DFT results

| Compound | Symmetry | Functional | Result |
|---|---|---|---|
| Pd₈Al₂Ge | #71 | r2SCAN meta-GGA | Drude plasma energy ħΩ_p 4.69 eV; Fermi velocity vF (rms) 6.02 ×10⁵ m/s; figure of merit ρ0λ 14.2 ×10⁻¹⁶ Ω m²; minimum unscreened plasma frequency 4.23 eV; max. plasma freq. 4.98 eV; product of bulk resistivity and mean free path (ρ0λ) along the optimal axis 12.6 ×10⁻¹⁶ Ω m² |
| U₃ZrC₄ | #13 | r2SCAN meta-GGA | Drude plasma energy ħΩ_p 2.24 eV; Fermi velocity vF (rms) 2.04 ×10⁵ m/s; figure of merit ρ0λ 22.4 ×10⁻¹⁶ Ω m²; minimum unscreened plasma frequency 1.86 eV; max. plasma freq. 2.49 eV; product of bulk resistivity and mean free path (ρ0λ) along the optimal axis 18.3 ×10⁻¹⁶ Ω m² |
| Sc₂CuIn₈ | #123 | r2SCAN meta-GGA | Drude plasma energy ħΩ_p 4.52 eV; Fermi velocity vF (rms) 6.78 ×10⁵ m/s; figure of merit ρ0λ 17.9 ×10⁻¹⁶ Ω m²; minimum unscreened plasma frequency 3.77 eV; max. plasma freq. 4.84 eV; product of bulk resistivity and mean free path (ρ0λ) along the optimal axis 16.3 ×10⁻¹⁶ Ω m² |
| Mn₂TiSb | #225 | r2SCAN meta-GGA | Drude plasma energy ħΩ_p 2.89 eV; Fermi velocity vF (rms) 4.07 ×10⁵ m/s; figure of merit ρ0λ 26.1 ×10⁻¹⁶ Ω m²; spin polarization of the current 31 % |
| Y₁₁Co₄Al₉ | #65 | r2SCAN meta-GGA | Drude plasma energy ħΩ_p 2.33 eV; Fermi velocity vF (rms) 3.07 ×10⁵ m/s; figure of merit ρ0λ 31.1 ×10⁻¹⁶ Ω m²; minimum unscreened plasma frequency 1.09 eV; max. plasma freq. 3.50 eV; product of bulk resistivity and mean free path (ρ0λ) along the optimal axis 14.9 ×10⁻¹⁶ Ω m² |
| CaFe2O2(PO4)2 | Fddd | r²SCAN+U | Drude plasma energy ħΩ_p 0.56 eV; Fermi velocity vF (rms) 2.42 ×10⁵ m/s; figure of merit ρ0λ 414 ×10⁻¹⁶ Ω m²; minimum unscreened plasma frequency 0.35 eV; max. plasma freq. 0.69 eV; product of bulk resistivity and mean free path (ρ0λ) along the optimal axis 293 ×10⁻¹⁶ Ω m² |
| Zr₄RhSi | #97 | r2SCAN meta-GGA | Drude plasma energy ħΩ_p 2.62 eV; Fermi velocity vF (rms) 2.68 ×10⁵ m/s; figure of merit ρ0λ 21.2 ×10⁻¹⁶ Ω m²; minimum unscreened plasma frequency 1.79 eV; max. plasma freq. 3.76 eV; product of bulk resistivity and mean free path (ρ0λ) along the optimal axis 11.4 ×10⁻¹⁶ Ω m² |
| PrNiGa₂ | #65 | r2SCAN meta-GGA | Drude plasma energy ħΩ_p 4.32 eV; Fermi velocity vF (rms) 4.82 ×10⁵ m/s; figure of merit ρ0λ 13.2 ×10⁻¹⁶ Ω m²; minimum unscreened plasma frequency 2.20 eV; max. plasma freq. 5.21 eV; product of bulk resistivity and mean free path (ρ0λ) along the optimal axis 8.87 ×10⁻¹⁶ Ω m² |
| NiRh₂Pt₅ | #69 | r2SCAN meta-GGA | Drude plasma energy ħΩ_p 5.66 eV; Fermi velocity vF (rms) 4.10 ×10⁵ m/s; figure of merit ρ0λ 7.27 ×10⁻¹⁶ Ω m²; minimum unscreened plasma frequency 5.39 eV; max. plasma freq. 5.91 eV; product of bulk resistivity and mean free path (ρ0λ) along the optimal axis 6.67 ×10⁻¹⁶ Ω m² |
| CoPd₂Te₆ | #162 | r²SCAN+rVV10 | Drude plasma energy ħΩ_p 4.31 eV; Fermi velocity vF (rms) 7.17 ×10⁵ m/s; figure of merit ρ0λ 20.6 ×10⁻¹⁶ Ω m²; minimum unscreened plasma frequency 3.80 eV; max. plasma freq. 4.55 eV; product of bulk resistivity and mean free path (ρ0λ) along the optimal axis 18.9 ×10⁻¹⁶ Ω m² |
| Ag₄Au₃In₂ | #2 | r2SCAN meta-GGA | Drude plasma energy ħΩ_p 6.87 eV; Fermi velocity vF (rms) 11.1 ×10⁵ m/s; figure of merit ρ0λ 12.1 ×10⁻¹⁶ Ω m²; minimum unscreened plasma frequency 6.28 eV; max. plasma freq. 7.31 eV; product of bulk resistivity and mean free path (ρ0λ) along the optimal axis 10.7 ×10⁻¹⁶ Ω m² |
| La2NiPt6Ge | C2/m | r2SCAN meta-GGA | Drude plasma energy ħΩ_p 2.92 eV; Fermi velocity vF (rms) 4.12 ×10⁵ m/s; figure of merit ρ0λ 25.0 ×10⁻¹⁶ Ω m²; minimum unscreened plasma frequency 2.71 eV; max. plasma freq. 3.17 eV; product of bulk resistivity and mean free path (ρ0λ) along the optimal axis 21.4 ×10⁻¹⁶ Ω m² |